Simulation summary

Task: estimate the DFT-r2SCAN result for LaY7O12 in #15.
Answer: bandgap pressure coefficient αP 26.2 meV/GPa, calculated volumetric deformation potential of the energy gap -3.81 eV, calculated logarithmic volume derivative of the minimum direct bandgap -4.11 eV and modulus of hydrostatic compression 146 GPa

Task: estimate the DFT-r2SCAN result for Ba2FeScAsO3 in #129.
Answer: bandgap pressure coefficient αP -16.4 meV/GPa, calculated volumetric deformation potential of the energy gap 1.35 eV, calculated logarithmic volume derivative of the minimum direct bandgap 1.35 eV, d(log moment)/d(log volume) 0.45 and modulus of hydrostatic compression 82.5 GPa

Q: What does DFT-r2SCAN give for GdTiO3Cl in #12?
A: The bandgap pressure coefficient αP is 14.8 meV/GPa, the calculated volumetric deformation potential of the energy gap is -1.40 eV, the calculated logarithmic volume derivative of the minimum direct bandgap is -1.44 eV, the d(log moment)/d(log volume) is 0.01 and the modulus of hydrostatic compression is 94.7 GPa.

Task: estimate the DFT-r2SCAN result for Ce4ThO10 in #87.
Answer: bandgap pressure coefficient αP 17.8 meV/GPa, calculated volumetric deformation potential of the energy gap -3.42 eV, calculated logarithmic volume derivative of the minimum direct bandgap -3.45 eV and modulus of hydrostatic compression 192 GPa

Task: estimate the r2SCAN+rVV10 result for Sc(ClO4)2(OH)·H2O in #14.
Answer: bandgap pressure coefficient αP 75.8 meV/GPa, calculated volumetric deformation potential of the energy gap -1.37 eV, calculated logarithmic volume derivative of the minimum direct bandgap -1.39 eV and modulus of hydrostatic compression 18.1 GPa

Q: What does r2SCAN+rVV10 give for CrAsSe3 in #62?
A: The bandgap pressure coefficient αP is 42.0 meV/GPa, the calculated volumetric deformation potential of the energy gap is -1.28 eV, the calculated logarithmic volume derivative of the minimum direct bandgap is -1.28 eV, the d(log moment)/d(log volume) is 0.18 and the modulus of hydrostatic compression is 30.5 GPa.

Task: estimate the r2SCAN+rVV10 result for C7H8Cl3N4ORe in #2.
Answer: bandgap pressure coefficient αP -44.6 meV/GPa, calculated volumetric deformation potential of the energy gap 0.61 eV, calculated logarithmic volume derivative of the minimum direct bandgap 0.57 eV and modulus of hydrostatic compression 13.7 GPa

Task: estimate the r2SCAN+rVV10 result for Ba6Te3Se2S in C2/m.
Answer: bandgap pressure coefficient αP -53.6 meV/GPa, calculated volumetric deformation potential of the energy gap 1.97 eV, calculated logarithmic volume derivative of the minimum direct bandgap 1.85 eV and modulus of hydrostatic compression 36.8 GPa

Task: estimate the DFT-r2SCAN result for NaPrP2S6 in #14 (remark: 4f levels left out).
Answer: bandgap pressure coefficient αP -14.9 meV/GPa, calculated volumetric deformation potential of the energy gap 0.42 eV, calculated logarithmic volume derivative of the minimum direct bandgap 0.46 eV and modulus of hydrostatic compression 28.2 GPa

Task: estimate the r2SCAN+rVV10 result for C12H14N4NiO6 in #2.
Answer: bandgap pressure coefficient αP -77.6 meV/GPa, calculated volumetric deformation potential of the energy gap 1.13 eV, calculated logarithmic volume derivative of the minimum direct bandgap 0.88 eV, d(log moment)/d(log volume) -0.01 and modulus of hydrostatic compression 14.6 GPa

Task: estimate the DFT-r2SCAN result for TlBa2(OH)7 in #15.
Answer: bandgap pressure coefficient αP 37.9 meV/GPa, calculated volumetric deformation potential of the energy gap -1.66 eV, calculated logarithmic volume derivative of the minimum direct bandgap -1.78 eV and modulus of hydrostatic compression 43.8 GPa

Q: What does DFT-r2SCAN give for Mg2V2O7 in #15?
A: The bandgap pressure coefficient αP is 33.3 meV/GPa, the calculated volumetric deformation potential of the energy gap is -1.64 eV, the calculated logarithmic volume derivative of the minimum direct bandgap is -0.65 eV and the modulus of hydrostatic compression is 49.3 GPa.

Q: What does r2SCAN+rVV10 give for SrBiAuTe3 in P21/m?
A: The bandgap pressure coefficient αP is 65.0 meV/GPa, the calculated volumetric deformation potential of the energy gap is -2.35 eV and the modulus of hydrostatic compression is 36.2 GPa.

Task: estimate the DFT-r2SCAN result for RbInF4·2H2O in #15.
Answer: bandgap pressure coefficient αP 48.2 meV/GPa, calculated volumetric deformation potential of the energy gap -1.06 eV, calculated logarithmic volume derivative of the minimum direct bandgap -1.52 eV and modulus of hydrostatic compression 21.9 GPa

Task: estimate the DFT-r2SCAN result for Ba5(AsO4)2(SO4)S in Pm.
Answer: bandgap pressure coefficient αP 59.3 meV/GPa, calculated volumetric deformation potential of the energy gap -3.37 eV, calculated logarithmic volume derivative of the minimum direct bandgap -3.38 eV and modulus of hydrostatic compression 56.8 GPa

Q: What does DFT-r2SCAN give for YSbO3 in R3m?
A: The bandgap pressure coefficient αP is -19.3 meV/GPa, the calculated volumetric deformation potential of the energy gap is 1.17 eV, the calculated logarithmic volume derivative of the minimum direct bandgap is 1.16 eV and the modulus of hydrostatic compression is 60.9 GPa.

Task: estimate the r2SCAN+U result for Ba5Co5O13Cl in #12.
Answer: bandgap pressure coefficient αP -18.3 meV/GPa, calculated volumetric deformation potential of the energy gap 2.00 eV, calculated logarithmic volume derivative of the minimum direct bandgap 1.85 eV, d(log moment)/d(log volume) 1.11 and modulus of hydrostatic compression 109 GPa

Q: What does r2SCAN+rVV10 give for SrCd2Br6·8H2O in #18?
A: The bandgap pressure coefficient αP is 67.7 meV/GPa, the calculated volumetric deformation potential of the energy gap is -1.83 eV, the calculated logarithmic volume derivative of the minimum direct bandgap is -2.92 eV and the modulus of hydrostatic compression is 27.1 GPa.

Task: estimate the DFT-r2SCAN result for Ba2BiRuO6 in #225.
Answer: bandgap pressure coefficient αP -43.0 meV/GPa, calculated volumetric deformation potential of the energy gap 5.98 eV, calculated logarithmic volume derivative of the minimum direct bandgap 5.53 eV, d(log moment)/d(log volume) 0.10 and modulus of hydrostatic compression 139 GPa

Task: estimate the DFT-r2SCAN result for TlBS3 in #14.
Answer: bandgap pressure coefficient αP -44.5 meV/GPa, calculated volumetric deformation potential of the energy gap 0.91 eV, calculated logarithmic volume derivative of the minimum direct bandgap 1.19 eV and modulus of hydrostatic compression 20.4 GPa

Q: What does DFT-r2SCAN give for CaGa2Sb2O7 in R32?
A: The bandgap pressure coefficient αP is -37.1 meV/GPa, the calculated volumetric deformation potential of the energy gap is 2.22 eV, the calculated logarithmic volume derivative of the minimum direct bandgap is 1.40 eV and the modulus of hydrostatic compression is 59.8 GPa.

Task: estimate the DFT-r2SCAN result for Li2B2Se5 in #15.
Answer: bandgap pressure coefficient αP -9.4 meV/GPa, calculated volumetric deformation potential of the energy gap 0.43 eV, calculated logarithmic volume derivative of the minimum direct bandgap 0.49 eV and modulus of hydrostatic compression 45.1 GPa

Task: estimate the r2SCAN+rVV10 result for BaSrMgP2 in #36.
Answer: bandgap pressure coefficient αP -48.7 meV/GPa, calculated volumetric deformation potential of the energy gap 2.16 eV, calculated logarithmic volume derivative of the minimum direct bandgap 1.75 eV and modulus of hydrostatic compression 44.4 GPa

Task: estimate the DFT-r2SCAN result for KCa(CO3)F in #187.
Answer: bandgap pressure coefficient αP 42.9 meV/GPa, calculated volumetric deformation potential of the energy gap -2.55 eV, calculated logarithmic volume derivative of the minimum direct bandgap -2.56 eV and modulus of hydrostatic compression 59.5 GPa